crystal; space group; system; method; remark; result
Sc2Pd2Pb; P4/mbm; (201)-oriented surface; PET-MAD, on structures that it relaxed and DFT didn't; on (201), nearest to Sc; "Ea(N2(g) dissociative adsorption, MLIP//MLIP) 1.15 eV; MLIP activation barrier Ea for dissociation of adsorbed N2 at MLIP-optimized geometries 1.66 eV; energy of the N2 dissociation transition state, optimised and evaluated with a machine-learned interatomic potential 1.15 eV; MLIP energy of adjacent coadsorbed N2 fragments (MLIP-relaxed structures) 0.29 eV"
zirconium ruthenium phosphide (ZrRuP); Pnma; (210)-oriented surface; PET-MAD (on structures that it relaxed, not DFT); -; "Ea(N2(g) dissociative adsorption, MLIP//MLIP) 0.96 eV; MLIP activation barrier Ea for dissociation of adsorbed N2 at MLIP-optimized geometries 1.75 eV"
TaRuP; Pnma; (210)-oriented surface; PET-MAD, on structures that it relaxed and DFT didn't; on (210), nearest to Ta; "Ea(N2(g) dissociative adsorption, MLIP//MLIP) 0.92 eV; MLIP activation barrier Ea for dissociation of adsorbed N2 at MLIP-optimized geometries 1.64 eV; energy of the N2 dissociation transition state, optimised and evaluated with a machine-learned interatomic potential 0.92 eV; MLIP energy of adjacent coadsorbed N2 fragments (MLIP-relaxed structures) -0.16 eV"
ErYIr2; Fm-3m; (110)-oriented surface; PET-MAD (on structures that it relaxed, not DFT); -; "Ea(N2(g) dissociative adsorption, MLIP//MLIP) 1.40 eV; MLIP activation barrier Ea for dissociation of adsorbed N2 at MLIP-optimized geometries 1.89 eV"
NdMg2Rh; Cmcm; (010)-oriented surface; PET-MAD, on structures that it relaxed and DFT didn't; on (010), with the saddle 0.32 eV below the gas; Ea(N2(g) dissociative adsorption, MLIP//MLIP) 0.00 eV
SrRh2; Fd-3m; (111)-oriented surface; PET-MAD (on structures that it relaxed, not DFT); -; "Ea(N2(g) dissociative adsorption, MLIP//MLIP) 1.09 eV; MLIP activation barrier Ea for dissociation of adsorbed N2 at MLIP-optimized geometries 2.31 eV"
HoOsSi; Pnma; (101)-oriented surface; PET-MAD (on structures that it relaxed, not DFT); -; "Ea(N2(g) dissociative adsorption, MLIP//MLIP) 0.00 eV; MLIP activation barrier Ea for dissociation of adsorbed N2 at MLIP-optimized geometries 1.28 eV"
h-HfRuP; -; (11-21)-oriented surface; PET-MAD (on structures that it relaxed, not DFT); -; "Ea(N2(g) dissociative adsorption, MLIP//MLIP) 0.00 eV; MLIP activation barrier Ea for dissociation of adsorbed N2 at MLIP-optimized geometries 0.49 eV"
LaZnGa; P63mc; (10-12)-oriented surface; PET-MAD, on structures that it relaxed and DFT didn't; on the Zn side of (10−12), with the saddle 0.08 eV below the gas; Ea(N2(g) dissociative adsorption, MLIP//MLIP) 0.00 eV
V3GaN; Cmcm; (130)-oriented surface; PET-MAD, on structures that it relaxed and DFT didn't; on (130), nearest to V; "Ea(N2(g) dissociative adsorption, MLIP//MLIP) 0.12 eV; MLIP activation barrier Ea for dissociation of adsorbed N2 at MLIP-optimized geometries 0.87 eV; energy of the N2 dissociation transition state, optimised and evaluated with a machine-learned interatomic potential 0.12 eV; MLIP energy of adjacent coadsorbed N2 fragments (MLIP-relaxed structures) -2.41 eV"
Y3PdAg2In3; P-62m; (11-21)-oriented surface; PET-MAD, on structures that it relaxed and DFT didn't; on the YAg side of (11−21), with the saddle 0.17 eV below the gas; Ea(N2(g) dissociative adsorption, MLIP//MLIP) 0.00 eV
CaRu2P2; I4/mmm; (001)-oriented surface; PET-MAD (on structures that it relaxed, not DFT); -; "Ea(N2(g) dissociative adsorption, MLIP//MLIP) 3.29 eV; MLIP activation barrier Ea for dissociation of adsorbed N2 at MLIP-optimized geometries 3.70 eV"